First-principles data

Formula & Symmetry & Case & Theory & Remark & Result \\
\hline
hexagonal LaYNi₄Ga₂ & P6̄m2 & - & DFT (PBEsol) & - & mean density of states in a window of roughly ±0.4 eV centred on EF 0.624 states/eV per atom \\
C15 Mg₂Th & - & neutral Mg_Th defect, 24 atoms/cell & hybrid DFT (HSE06) & - & mean density of states in a window of roughly ±0.4 eV centred on EF 0.791 states/eV per atom \\
Pd5CuIn2 & Pbam & Pt substituting for Cu, 1 in 4 & SG4 & - & mean density of states in a window of roughly ±0.4 eV centred on EF 0.587 states/eV per atom \\
tetragonal Sr₂AgGa₃Al₄ & P4̄m2 & - & hybrid DFT (HSE06) & doubtful & mean density of states in a window of roughly ±0.4 eV centred on EF 0.209 states/eV per atom \\
monoclinic InGa₄P₂Sb₃ & Cm & Sn_Sb defect (next to 2 Ga and 2 In), on 1 of 9 sublattice sites & DFT (r2SCAN) & - & mean density of states in a window of roughly ±0.4 eV centred on EF 0.064 states/eV per atom \\
rhombohedral La₂FePdO₆ & R3̄ & neutral V_La defect, 30 atoms/cell & r2SCAN+rVV10 & not the ground state & mean density of states in a window of roughly ±0.4 eV centred on EF 0.054 states/eV per atom; spin polarization P close to the Fermi level -7.40 %; net magnetic moment of the simulation cell (spin only) 15 μ_B; largest on-site spin moment 3.857 μ_B \\
hexagonal Ti₂GeN & P6₃/mmc & Bi_Ti defect, Bi doping level: 25% & hybrid DFT (HSE06) & - & mean density of states in a window of roughly ±0.4 eV centred on EF 0.368 states/eV per atom \\
hexagonal Hf₅NbN₆ & P6̄m2 & C_N defect (site 3 of 3), on 1 of 24 sublattice sites & DFT (r2SCAN) & - & mean density of states in a window of roughly ±0.4 eV centred on EF 0.250 states/eV per atom \\
monoclinic Pd₃Nb₆S₁₆Br₂ & Cm & small pair separation & rVV10 & - & mean density of states in a window of roughly ±0.4 eV centred on EF 0.244 states/eV per atom \\
monoclinic Ta₄C₂Se₃S & Pm & - & r2SCAN+D3(BJ) & - & mean density of states in a window of roughly ±0.4 eV centred on EF 0.215 states/eV per atom; energy relative to the composition-weighted average of Ta₂CS₂ and Ta₂CSe₂ in their R3̄m forms 0.411 meV/atom \\
ScZr2PdCu2Al3 & Amm2 & In substituting for Pd, 1 in 4 & DFT (PBEsol) & - & mean density of states in a window of roughly ±0.4 eV centred on EF 0.599 states/eV per atom \\
Y3LuN2Bi2 & Imma & - & DFT (PBEsol) & - & mean density of states in a window of roughly ±0.4 eV centred on EF 0.137 states/eV per atom; energy relative to the composition-weighted average of Y₂NBi and Lu₂NBi in their P4/nmm forms 16.67 meV/atom \\
orthorhombic V₂P & Pnma & - & hybrid DFT (HSE06) & - & mean density of states in a window of roughly ±0.4 eV centred on EF 0.532 states/eV per atom \\
orthorhombic La₄RhGa₃ & Pmm2 & neutral V_La defect (next to 5 Ga and 2 Rh), 32 atoms/cell & r2SCAN+SOC & - & mean density of states in a window of roughly ±0.4 eV centred on EF 0.869 states/eV per atom \\
tetragonal HfRu₂FeC & P4/mmm & neutral V_Ru defect, 30 atoms/cell & optPBE-vdW & - & mean density of states in a window of roughly ±0.4 eV centred on EF 0.598 states/eV per atom; net magnetic moment of the simulation cell (spin only) 0.008 μ_B; largest on-site spin moment 0.002 μ_B \\
orthorhombic Mg₂Au & Pnma & neutral Au_Mg defect (site 2 of 2), 24 atoms/cell & hybrid DFT (HSE06) & - & mean density of states in a window of roughly ±0.4 eV centred on EF 0.283 states/eV per atom \\
trigonal CoPdNiSi₆ & P3m1 & neutral Pd_Ni defect, 36 atoms/cell & hybrid DFT (HSE06) & - & mean density of states in a window of roughly ±0.4 eV centred on EF 0.143 states/eV per atom \\
orthorhombic Ir₂AuZn₃ & Cmmm & - & DFT (LDA) & - & mean density of states in a window of roughly ±0.4 eV centred on EF 0.237 states/eV per atom \\
TaMo3S4Se4 & Pm & - & BEEF-vdW & - & mean density of states in a window of roughly ±0.4 eV centred on EF 0.313 states/eV per atom \\
tetragonal MnNi₁₄As & P4/mmm & neutral Mn_Ni defect (site 2 of 5), 32 atoms/cell & DFT (r2SCAN) & - & mean density of states in a window of roughly ±0.4 eV centred on EF 0.890 states/eV per atom; spin polarization P close to the Fermi level -59.14 %; net magnetic moment of the simulation cell (spin only) 27.48 μ_B; largest on-site spin moment 3.625 μ_B \\
cubic TiMnFe₄ & F4̄3m & neutral V_Fe defect, 24 atoms/cell & TM & doubtful & mean density of states in a window of roughly ±0.4 eV centred on EF 0.931 states/eV per atom; spin polarization P close to the Fermi level 8.38 %; net magnetic moment of the simulation cell (spin only) 36.96 μ_B; largest on-site spin moment 3.346 μ_B \\
hexagonal ScV₂B₆ & P6/mmm & neutral Bᵢ defect, 27 atoms/cell & hybrid DFT (HSE06) & - & mean density of states in a window of roughly ±0.4 eV centred on EF 0.263 states/eV per atom \\
Nb₂AlC MAX phase & P6₃/mmc & Re_Al defect, on 1 of 8 sublattice sites & r2SCAN+SOC & - & mean density of states in a window of roughly ±0.4 eV centred on EF 0.412 states/eV per atom \\
rhombohedral La₂AsSe & R3̄m & - & mTASK & - & mean density of states in a window of roughly ±0.4 eV centred on EF 0.362 states/eV per atom \\